1. gas-phase reaction GaH2(OMe) → GaH2 + OMe: ωB97M-V//PBE0-D3(BJ) (remark: not checked against measurements) bond dissociation enthalpy (BDE) at 298 K 385.3 kJ mol⁻¹, ΔG (298 K, 1 bar) 339 kJ mol⁻¹, ΔG (500 K, 1 bar) 307 kJ mol⁻¹, ΔG (700 K, 1 bar) 276 kJ mol⁻¹